DFT results

| formula | space group | functional | density [g/cm³] | energy above competing phases [meV/atom] | cohesive energy [eV/atom] |
|---|---|---|---|---|---|
| rhombohedral Sc₈Al₇CrF₄₈ (scandium aluminum chromium fluoride) | R-3, #148 | r²SCAN | 2.93 | 2 | 5.63 |